Simulation summary

[DFT-HSE06] Na2FeGeS4 [C2, No. 5], spins parallel: maximum spin magnetic moment on a single atom = 3.455 μB
[r2SCAN+rVV10] ZrCrSb [Pnma, No. 62], +0.8% uniaxial strain along [010]: maximum spin magnetic moment on a single atom = 3.406 μB, energy relative to the unstrained structure = 0.452 meV atom⁻¹, stress along the uniaxial loading direction (positive for tension) = 0.940 GPa
[PBEsol+SOC] Ba2GdSbO6 [P4/mmm, No. 123], P4/mmm order with 67% unlike pairs: maximum spin magnetic moment on a single atom = 6.703 μB, maximum absolute local orbital moment = 0.012 μB
[DFT-HSE06] CrTaN2 [Cm]: maximum spin magnetic moment on a single atom = 2.701 μB
[DFT-PBE] LuNi2Al3 [P6/mmm]: maximum spin magnetic moment on a single atom = 0.000 μB
[rev-vdW-DF2] Nb2Re2Se5Te3 [P3m1, No. 156] (remark: doubtful): maximum spin magnetic moment on a single atom = 0.293 μB
[HISS] V2TiWS8 [Pmm2]: maximum spin magnetic moment on a single atom = 1.242 μB
[HISS] FeRh2S4 [P-1, No. 2] (remark: doubtful: the result may owe much to the strain of another method's geometry): maximum spin magnetic moment on a single atom = 1.747 μB